Simulation summary

[r2SCAN on HSE06 geometries] zincblende Si₀.₅Ge₀.₅, V_Si-B_Ge, an ordered alloy, charge -1, spin 1, about C3v symmetry, nucleus: Ge with 4 Si at 2.40 to 2.41 Å, 4.08 Å from the atom with the most spin, mean of 3 alike (remark: the ground state is unsure; the isotropic part lacks core polarization): isotropic ⁷³Ge hyperfine coupling a = -4.47 MHz, axial ⁷³Ge hyperfine coupling b (A∥ = a + 2b) = -0.80 MHz